We ran the Bethe-Salpeter equation (on r2SCAN's bands) on hexagonal ZnAl3TiN5 (P6_3mc) (gap: HSE06) and found that its binding energy of the lowest singlet exciton by the Bethe-Salpeter equation is 0.219 eV, its height of the first bright exciton above the lowest singlet is 11 meV, its total oscillator strength of the first bright exciton is 1.16 per nm³, its best-polarised oscillator strength of the first bright exciton is 1.7 per nm³ and its height of the lowest singlet exciton above the lowest triplet is 3.6 meV. When triclinic FePtF6 (P-1) is calculated with DFT (r2SCAN), the largest atomic moment is 3.87 μB, the magnetisation is 0.45 T and the lead of parallel spins over the best other order is 13 meV per magnetic atom. When tetragonal HfNiPdZn (P4/nmm) is calculated with DFT (r2SCAN), the net moment is 0.00 μB per atom. When rhombohedral yttrium oxychloride is calculated with r2SCAN+rVV10, the calculated excess of a free layer's least direct gap over its band gap is 0.34 eV, the depth of a free layer's highest filled level below the vacuum's is 8.32 eV, the step in the vacuum level across a free layer is 0.00 eV, the calculated excess of a free layer's band gap over the crystal's is 0.11 eV and the net moment of a free layer is 0 μB per nm². When BaSeS2 (P-421m) is calculated with DFT (PBE), the net moment is 0.00 μB per atom. When wurtzite-stannite Ag2ZnGeS4 is calculated with DFT (r2SCAN), the calculated band gap is 1.20 eV. Measurements on Ag2ZnGeS4 (phase not stated) find a band gap of 2.5 eV (powder). We ran DFT (r2SCAN) on the (111) face of cubic Ni2NbAl (Fm-3m) (non-spin-polarized) and found that its surface energy is 2.22 J/m². We ran DFT (r2SCAN) on tetragonal CaFePH (P4/nmm) and found that its largest atomic moment is 2.46 μB, its magnetisation is 0.00 T, its size of the spin polarisation at Fermi level is 0.0 % and its lead of parallel spins over the best other order is -213 meV per magnetic atom. We ran hybrid DFT (HSE06) on orthorhombic NbICl3 (Imm2) and found that its calculated band gap is 0.78 eV. When orthorhombic Sb6O13 (Imm2) is calculated with DFT (PBEsol), the net moment is 0.00 μB per atom. When RbBrCl2 (P6222) is calculated with DFT (r2SCAN), the density is 2.81 g/cm³, the energy above competing phases is 124 meV/atom and the cohesive energy is 2.26 eV/atom. When cubic MgF2 (magnesium fluoride) (Im-3m) is calculated with DFT (PBE), the net moment is 0.00 μB per atom. We ran r2SCAN+U+rVV10 on cubic K4MnCl6 (potassium hexachloromanganate(II)) (Im-3m) and found that its spin polarisation of a current along its best direction is 0.0 %, its largest altermagnetic splitting is 0.00 eV and its mean altermagnetic splitting is 0.000 eV. When orthorhombic RbLiHfF6 (Cmcm) is calculated with DFT (r2SCAN), the density is 4.62 g/cm³, the energy above competing phases is 63 meV/atom and the cohesive energy is 5.19 eV/atom. We ran r2SCAN+rVV10 on Ra5Te4Se (I4/m) and found that its density is 6.29 g/cm³, its energy above competing phases is 12 meV/atom and its cohesive energy is 4.14 eV/atom. When fluorite-type scandium dihydride is calculated with DFT (r2SCAN), the calculated band gap is 0.00 eV. When orthorhombic Ti2Nb3Ge3 (Cmcm) is calculated with DFT (r2SCAN), the volume is 16.3 Å³ per atom. When cubic Tl2TeCl6 (Fm-3m) is calculated with DD-RSH-CAM with spin-orbit coupling, the calculated band gap is 3.80 eV. We ran DFT (r2SCAN) on Mn3Ir4 (Cmcm) and found that its net moment is 0.00 μB per atom. We ran r2SCAN+U on rhombohedral Mn3Fe2SiO8 (R3m) and found that its largest atomic moment is 4.10 μB, its magnetisation is 1.16 T and its lead of parallel spins over the best other order is -186 meV per magnetic atom. When monoclinic Cr2VWO8 (C2/m) is calculated with r2SCAN+U fit to orders, the spin-wave stiffness by the fit to orders is 35 meV Å². When SnGeSeS (P63mc) is calculated with hybrid DFT (HSE06), the calculated band gap is 0.00 eV. We ran DFT (r2SCAN) on RbLuF4 (P4/mmm) and found that its volume is 15.8 Å³ per atom. We ran r2SCAN+U on rhombohedral Na2FeScO4 (R-3m) (remark: the magnetic order is undecided) and found that its net moment is 0.62 μB per atom.